[DFT-PBEsol] ZrFe4Co (R3m): energy of formation = -0.1 eV/atom
[DFT-HSE06] magnesium niobate (C2/m): mean distance from the Nb site to its 5 nearest neighbours = 1.950 Å
[DFT-r2SCAN] ordered AlP0.5As0.25Sb0.25 (R3m): energy of formation = -0.5 eV/atom
[DFT-HSE06] CrB-type YSi (Cmcm), -0.8% uniaxial strain along [100]: density of states within about 0.2 eV of the Fermi level = 0.419 states/eV per atom, mean Fermi velocity = 5.561 10⁵ m/s, energy relative to the unstrained cell = 0.614 meV/atom, uniaxial stress, positive in tension = -1.146 GPa
[DFT-HSE06] Rh3ZnGa2 intermetallic (P4/mmm) (remark: without LO-TO splitting): top optical phonon = 256 cm-1
[DFT-r2SCAN] Si4C3Ge (P-43m), at 8 GPa: computed band gap = 0.0 eV
[PET-OMAD-S (machine-learned potential)] HfPd2In intermetallic (Fm-3m): volume = 17 Å³/atom
[DFT-r2SCAN] Ta3Mo5 intermetallic (Amm2): electron-phonon coupling constant λ = 0.273, electrons' mean free path at 300 K = 15.30 nm
[DFT-PBEsol] lanthanum copper zinc germanide (LaCuZnGe2) (I-4m2) (remark: without LO-TO splitting): top optical phonon = 239 cm-1
[PET-MAD-S 1.6 (machine-learned potential)] SrCu2 intermetallic (Fd-3m): shear modulus (Hill average) = 16.01 GPa, Young's modulus (Hill average) = 43.75 GPa, elastic constant C11 = 72.44 GPa, elastic constant C12 = 45.66 GPa, elastic constant C44 = 18.04 GPa, Poisson's ratio (Hill average) = 0.366
[DFT-HSE06] RbCd2BO3BrCl (R3): energy of formation = -1.8 eV/atom
[DFT (LDA)] FeRu3Al4 intermetallic (P4/mmm), on the lattice of FeNi3Al4: net moment = 0.0 μB/atom
[DFT-r2SCAN] hexagonal yttrium oxide (P-3m1): lattice constant a = 3.656 Å, lattice constant c = 5.848 Å, density = 5.538 g/cm³, mean distance to the nearest neighbour = 2.271 Å, shortest distance from Y to its first shell of neighbours = 2.197 Å, longest distance from Y to its first shell of neighbours = 2.565 Å; vs measured: Y2O3 (Ia-3): density = 5.061 g/cm³ (single crystal, 300 K)
[DFT-r2SCAN] Cd5Ag intermetallic (P-6m2), on the lattice of Au5Ag: Drude plasma energy (mean over directions) = 7.710 eV, Drude plasma energy (in the basal plane) = 7.212 eV, Drude plasma energy (along c) = 8.620 eV, resistivity times mean free path, ρλ (mean over directions) = 11.70 10⁻¹⁶ Ω m², resistivity times mean free path, ρλ (in the basal plane) = 12.38 10⁻¹⁶ Ω m², resistivity times mean free path, ρλ (along c) = 10.54 10⁻¹⁶ Ω m²
[DFT-HSE06] MoTiGeC3 (P3m1), -1.6% biaxial strain in the (0001) plane: computed band gap = 0.0 eV
[r2SCAN+D3(BJ)] ordered SrI0.5Br1.5 (P-4m2): computed band gap = 4.3 eV